Simulation summary

Formula, Symmetry, Case, Theory, Remark, Result
SnCu2SrSb2, "P-3m1, trigonal", "Te dopant on a Sb site (Te_{Sb}), 1 in 8", PBEsol, -, density of states within about 0.4 eV of the Fermi energy 0.221 states/eV per atom
SnScBa, "P4/nmm, tetragonal", -, HSE06, doubtful: it includes the strain energy of another functional's geometry, enthalpy of formation -0.65 eV atom⁻¹
GaZr2C, "R-3m, rhombohedral", -, r2SCAN, -, density of states within about 0.2 eV of the Fermi energy 0.308 states/eV per atom; Fermi-surface average of v_F 5.672 10⁵ m/s
Ba2HgSbBi (100) surface, "Cmc2_1, orthorhombic", 4.9 Å film, SG4, -, E_vac − E_VBM 2.57 eV